First-principles data

| formula | case | functional | remark | energy relative to the rutile phase [meV per formula unit] |
|---|---|---|---|---|
| anatase-phase TiO2 with 1 Ti replaced by Nd and 1 O replaced by F in a cell of 8 formula units | lowest arrangement found, stress-free | r2SCAN+rVV10 | this method missed its lab check; the rutile cell is partly reconstructed; these methods wrongly put other TiO2 phases below rutile | -49.7 |
| TiO2:Sc,Ta (α-PbO2 type, 2 Sc_Ti + 2 Ta_Ti per 8 f.u.) | lowest arrangement found, stress-free | HSE06 on r2SCAN+rVV10 geometries | the same calculation in r2SCAN+rVV10 missed its lab check; these methods wrongly put other TiO2 phases below rutile; the α-PbO2-type cell's phonons weren't tested | -53.3 |
| Ga-doped anatase TiO2 with 2 Ga substituting for Ti and 1 oxygen vacancy per 8 formula units | lowest arrangement found, stress-free | r2SCAN+rVV10 | this method missed its lab check; the anatase cell is probably only metastable; these methods wrongly put other TiO2 phases below rutile | -11.5 |
| α-PbO2-type TiO2 with 3 Sn for Ti in 8 formula units | one quasi-random cell, stress-free | DFT (LDA) | the same calculation in r2SCAN+rVV10 missed its lab check; these methods wrongly put other TiO2 phases below rutile; the α-PbO2-type cell's phonons weren't tested | -31.3 |
| anatase TiO2 with beryllium replacing 1 of the titanium atoms and 1 beryllium interstitial in every 16 formula units | lowest arrangement found, stress-free | HSE06 on r2SCAN+rVV10 geometries | the same calculation in r2SCAN+rVV10 missed its lab check; the rutile cell is partly reconstructed; the rutile cell can't hold a distortion that may lower it; these methods wrongly put other TiO2 phases below rutile | 3.5 |
| TiO2:Be,Ta (α-PbO2 type, 1 Be_Ti + 2 Ta_Ti per 8 f.u.) | lowest arrangement found, stress-free | r2SCAN+rVV10 | this method missed its lab check; the rutile cell is partly reconstructed; the α-PbO2-type cell is partly reconstructed; these methods wrongly put other TiO2 phases below rutile; the α-PbO2-type cell's phonons weren't tested | 1.3 |
| α-PbO2-type TiO2 with 2 Al for Ti and 2 Ta for Ti in 8 formula units | lowest arrangement found, stress-free | HSE06 on r2SCAN+rVV10 geometries | the same calculation in r2SCAN+rVV10 missed its lab check; these methods wrongly put other TiO2 phases below rutile; the α-PbO2-type cell's phonons weren't tested | -37.6 |
| α-PbO2-type TiO2 supercell (8 formula units) containing 4 Ge on the Ti sublattice | one quasi-random cell, stress-free | r2SCAN+rVV10 | this method missed its lab check; these methods wrongly put other TiO2 phases below rutile; the α-PbO2-type cell's phonons weren't tested | 10.1 |
| (Ga, Li) co-doped anatase TiO2 (1 Ga_Ti + 1 Li_i in 8 f.u.) | lowest arrangement found, stress-free | DFT (LDA) | the same calculation in r2SCAN+rVV10 missed its lab check; these methods wrongly put other TiO2 phases below rutile | -56.8 |
| α-PbO2-type TiO2 with 2 Er for Ti and 1 O vacancy in 16 formula units | lowest arrangement found, stress-free | DFT (LDA) | the same calculation in r2SCAN+rVV10 missed its lab check; the rutile cell can't hold a distortion that may lower it; the α-PbO2-type cell is partly reconstructed; these methods wrongly put other TiO2 phases below rutile; the α-PbO2-type cell's phonons weren't tested | -47.3 |
| anatase cell of 8 TiO2 units with 1 of its titanium atoms replaced by cerium | stress-free | DFT (LDA) | the same calculation in r2SCAN+rVV10 missed its lab check; these methods wrongly put other TiO2 phases below rutile | -30.8 |
| α-PbO2-type TiO2 supercell (8 formula units) containing 2 Te on the Ti sublattice | one quasi-random cell, stress-free | r2SCAN+rVV10 | this method missed its lab check; these methods wrongly put other TiO2 phases below rutile; the α-PbO2-type cell's phonons weren't tested | -60.1 |
| brookite TiO2 with 6 Ge for Ti in 8 formula units | one quasi-random cell, stress-free | DFT-PBEsol | the same calculation in r2SCAN+rVV10 missed its lab check; these methods wrongly put other TiO2 phases below rutile; the brookite cell's phonons weren't tested | 88.7 |
| anatase TiO2 co-doped with 1 Y and 1 P on Ti sites per 8 formula units | lowest arrangement found, stress-free | DFT (LDA) | the same calculation in r2SCAN+rVV10 missed its lab check; the anatase cell is partly reconstructed; these methods wrongly put other TiO2 phases below rutile | -63.9 |
| TiO2:Ga,Ta (α-PbO2 type, 3 Ga_Ti + 3 Ta_Ti per 8 f.u.) | one quasi-random cell, stress-free | DFT-PBEsol | the same calculation in r2SCAN+rVV10 missed its lab check; these methods wrongly put other TiO2 phases below rutile; the α-PbO2-type cell's phonons weren't tested | -12.9 |
| anatase TiO2 with 4 In for Ti and 4 Ta for Ti in 8 formula units | lowest arrangement found, stress-free | DFT (LDA) | the same calculation in r2SCAN+rVV10 missed its lab check; these methods wrongly put other TiO2 phases below rutile | 35.3 |
| Ca-doped anatase TiO2 with 1 Ca substituting for Ti and 1 oxygen vacancy per 12 formula units | lowest arrangement found, stress-free | DFT (LDA) | the same calculation in r2SCAN+rVV10 missed its lab check; the rutile cell is partly reconstructed; the rutile cell can't hold a distortion that may lower it; these methods wrongly put other TiO2 phases below rutile | -74.9 |
| brookite TiO2 with 1 Al for Ti and 1 V for Ti in 16 formula units | lowest arrangement found, stress-free | DFT (LDA) | the same calculation in r2SCAN+rVV10 missed its lab check; these methods wrongly put other TiO2 phases below rutile; the brookite cell's phonons weren't tested | -26.9 |
| anatase-phase TiO2 with 2 Ti replaced by La and 2 O replaced by F in a cell of 8 formula units | lowest arrangement found, stress-free | HSE06 on r2SCAN+rVV10 geometries | the same calculation in r2SCAN+rVV10 missed its lab check; the rutile cell is partly reconstructed; the anatase cell is partly reconstructed; these methods wrongly put other TiO2 phases below rutile | -170.3 |
| 8-formula-unit cell of α-PbO2-phase TiO2 containing 1 La and 1 V in place of Ti atoms | lowest arrangement found, stress-free | r2SCAN+rVV10 | this method missed its lab check; the rutile cell is partly reconstructed; the α-PbO2-type cell is partly reconstructed; these methods wrongly put other TiO2 phases below rutile; the α-PbO2-type cell's phonons weren't tested | -63.8 |
| anatase TiO2 co-doped with 1 Mg and 2 Ta on Ti sites per 16 formula units | lowest arrangement found, stress-free | DFT (LDA) | the same calculation in r2SCAN+rVV10 missed its lab check; the rutile cell can't hold a distortion that may lower it; these methods wrongly put other TiO2 phases below rutile | -19.4 |
| anatase cell of 8 TiO2 units with 3 of its titanium atoms replaced by silicon | one quasi-random cell, stress-free | r2SCAN+rVV10 | this method missed its lab check; these methods wrongly put other TiO2 phases below rutile | 46.7 |
| TiO2 in the α-PbO2 structure with 1 Ti replaced by Sr and 1 oxygen vacancy in a cell of 16 formula units | lowest arrangement found, stress-free | HSE06 on r2SCAN+rVV10 geometries | the same calculation in r2SCAN+rVV10 missed its lab check; the rutile cell is partly reconstructed; the rutile cell can't hold a distortion that may lower it; the α-PbO2-type cell is partly reconstructed; these methods wrongly put other TiO2 phases below rutile; the α-PbO2-type cell's phonons weren't tested | -40.9 |
| oxygen-deficient brookite TiO2 with 1 O vacancy and 2 Ti-site Y per 16 f.u. | lowest arrangement found, stress-free | DFT-PBEsol | the same calculation in r2SCAN+rVV10 missed its lab check; the rutile cell is partly reconstructed; the rutile cell can't hold a distortion that may lower it; the brookite cell is partly reconstructed; these methods wrongly put other TiO2 phases below rutile; the brookite cell's phonons weren't tested | -51.1 |
| anatase-phase TiO2 with 1 Ti replaced by Ta and 1 O replaced by N in a cell of 16 formula units | lowest arrangement found, stress-free | DFT-PBEsol | the same calculation in r2SCAN+rVV10 missed its lab check; these methods wrongly put other TiO2 phases below rutile | -65.1 |
| TiO2:Pb,Ta (α-PbO2 type, 1 Pb_Ti + 2 Ta_Ti per 8 f.u.) | lowest arrangement found, stress-free | DFT (LDA) | the same calculation in r2SCAN+rVV10 missed its lab check; the α-PbO2-type cell is partly reconstructed; these methods wrongly put other TiO2 phases below rutile; the α-PbO2-type cell's phonons weren't tested | -140.4 |
| TiO2 in the α-PbO2 structure with 1 Ti replaced by Ba and 1 oxygen vacancy in a cell of 16 formula units | lowest arrangement found, stress-free | HSE06 on r2SCAN+rVV10 geometries | the same calculation in r2SCAN+rVV10 missed its lab check; the rutile cell is partly reconstructed; the rutile cell can't hold a distortion that may lower it; the α-PbO2-type cell is partly reconstructed; these methods wrongly put other TiO2 phases below rutile; the α-PbO2-type cell's phonons weren't tested | -35.1 |
| anatase TiO2 co-doped with 2 La and 1 W on Ti sites per 8 formula units | lowest arrangement found, stress-free | DFT-PBEsol | the same calculation in r2SCAN+rVV10 missed its lab check; the rutile cell is partly reconstructed; the anatase cell is probably only metastable; the anatase cell is partly reconstructed; these methods wrongly put other TiO2 phases below rutile | -117.9 |
| TiO2 in the α-PbO2 structure with 1 Ti replaced by Ba and 1 oxygen vacancy in a cell of 12 formula units | lowest arrangement found, stress-free | DFT (LDA) | the same calculation in r2SCAN+rVV10 missed its lab check; the rutile cell is probably only metastable; the rutile cell is partly reconstructed; the rutile cell can't hold a distortion that may lower it; the α-PbO2-type cell is probably only metastable; the α-PbO2-type cell is partly reconstructed; these methods wrongly put other TiO2 phases below rutile; the α-PbO2-type cell's phonons weren't tested | -101.8 |
| (Al, Li) co-doped anatase TiO2 (1 Al_Ti + 1 Li_i in 8 f.u.) | lowest arrangement found, stress-free | DFT-PBEsol | the same calculation in r2SCAN+rVV10 missed its lab check; these methods wrongly put other TiO2 phases below rutile | -99.8 |
| Al-doped anatase TiO2 with 2 Al substituting for Ti and 1 oxygen vacancy per 24 formula units | lowest arrangement found, stress-free | HSE06 on r2SCAN+rVV10 geometries | the same calculation in r2SCAN+rVV10 missed its lab check; these methods wrongly put other TiO2 phases below rutile | -94.6 |
| TiO2 in the α-PbO2 structure with 2 Ti replaced by B and 1 oxygen vacancy in a cell of 8 formula units | lowest arrangement found, stress-free | r2SCAN+rVV10 | this method missed its lab check; the rutile cell is probably only metastable; the α-PbO2-type cell is probably only metastable; the α-PbO2-type cell is partly reconstructed; these methods wrongly put other TiO2 phases below rutile; the α-PbO2-type cell's phonons weren't tested | -54.2 |